{"formula": "Zn2SrN2", "sg": "P2/m", "case": "(110) slab, 7.6 Å slab", "xc": "PBEsol", "avg. NN distance r_NN [Å]": 2.041, "vertical distance between the film's topmost and bottommost nuclei [Å]": 5.197, "shortest nearest-neighbor distance [Å]": 1.880}
{"formula": "ZnAu", "sg": "P63/mmc", "case": "(10-10) slab, 13.6 Å slab", "xc": "PBEsol", "avg. NN distance r_NN [Å]": 2.580, "vertical distance between the film's topmost and bottommost nuclei [Å]": 11.67, "shortest nearest-neighbor distance [Å]": 2.517}
{"formula": "CaNi2Si2", "sg": "I4/mmm", "case": "(100) surface, 4.0 Å film", "xc": "PBE", "avg. NN distance r_NN [Å]": 2.380, "vertical distance between the film's topmost and bottommost nuclei [Å]": 2.268, "shortest nearest-neighbor distance [Å]": 2.274}
{"formula": "marcasite-type ruthenium diantimonide", "case": "(010) slab, 10.0 Å slab", "xc": "PBEsol", "avg. NN distance r_NN [Å]": 2.573, "vertical distance between the film's topmost and bottommost nuclei [Å]": 8.703, "shortest nearest-neighbor distance [Å]": 2.492}
{"formula": "SnGeSTe", "sg": "R3m", "case": "(11-20) surface, 4.1 Å film", "xc": "PBEsol", "avg. NN distance r_NN [Å]": 2.559, "vertical distance between the film's topmost and bottommost nuclei [Å]": 2.034, "shortest nearest-neighbor distance [Å]": 2.412}
{"formula": "In4CuAg", "sg": "I422", "case": "(100) slab, 10.1 Å slab", "xc": "PBEsol", "avg. NN distance r_NN [Å]": 2.717, "vertical distance between the film's topmost and bottommost nuclei [Å]": 8.713, "shortest nearest-neighbor distance [Å]": 2.667}
{"formula": "Ga3Os", "sg": "P42/mnm", "case": "(001) slab, 13.5 Å slab", "xc": "PBEsol", "avg. NN distance r_NN [Å]": 2.461, "vertical distance between the film's topmost and bottommost nuclei [Å]": 13.04, "shortest nearest-neighbor distance [Å]": 2.428}
{"formula": "MoW2Ge2Si4", "sg": "C2/m", "case": "(010) slab, 9.1 Å slab", "xc": "r2SCAN", "avg. NN distance r_NN [Å]": 2.545, "vertical distance between the film's topmost and bottommost nuclei [Å]": 7.453, "shortest nearest-neighbor distance [Å]": 2.477}
{"formula": "W3V", "sg": "Cmmm", "case": "(010) slab, 11.1 Å slab", "xc": "r2SCAN", "avg. NN distance r_NN [Å]": 2.654, "vertical distance between the film's topmost and bottommost nuclei [Å]": 8.824, "shortest nearest-neighbor distance [Å]": 2.639}
{"formula": "CuBiTeSe", "sg": "Pmc21", "case": "(010) surface, 8.7 Å film", "xc": "PBE", "avg. NN distance r_NN [Å]": 2.535, "vertical distance between the film's topmost and bottommost nuclei [Å]": 7.474, "shortest nearest-neighbor distance [Å]": 2.393}
{"formula": "NiO8ICl", "sg": "R3", "case": "2D form, 2 monolayers", "xc": "r²SCAN+rVV10", "avg. NN distance r_NN [Å]": 1.644, "separation of the outermost nuclei along the surface normal [Å]": 13.92, "avg. interlayer spacing [Å]": 7.189}
{"formula": "ordered Rb0.5K0.5Cl", "sg": "P4/mmm", "case": "(110) slab, 6.3 Å slab", "xc": "LDA", "avg. NN distance r_NN [Å]": 3.048, "vertical distance between the film's topmost and bottommost nuclei [Å]": 3.216, "shortest nearest-neighbor distance [Å]": 2.981}
{"formula": "Ba2Ag2CS", "sg": "P-6m2", "case": "(11-20) surface, 8.5 Å film", "xc": "PBEsol", "avg. NN distance r_NN [Å]": 2.490, "vertical distance between the film's topmost and bottommost nuclei [Å]": 8.182, "shortest nearest-neighbor distance [Å]": 2.021}
{"formula": "CsAgCl2", "sg": "Cmcm", "case": "(001) surface, 11.6 Å film", "xc": "PBE", "avg. NN distance r_NN [Å]": 2.811, "vertical distance between the film's topmost and bottommost nuclei [Å]": 9.225, "shortest nearest-neighbor distance [Å]": 2.532}
{"formula": "Al", "case": "(110) film, about 7 Å thick, with Fe for the outermost Al", "xc": "PBEsol", "avg. NN distance r_NN [Å]": 2.333, "separation of the outermost nuclei along the surface normal [Å]": 4.492, "minimum distance d_min from a substitution site to any atom in the rest of the slab [Å]": 2.246}
{"formula": "tungsten mononitride", "sg": "P63mc", "case": "(10-10) slab, 10.0 Å slab", "xc": "PBEsol", "avg. NN distance r_NN [Å]": 1.982, "vertical distance between the film's topmost and bottommost nuclei [Å]": 8.692, "shortest nearest-neighbor distance [Å]": 1.949}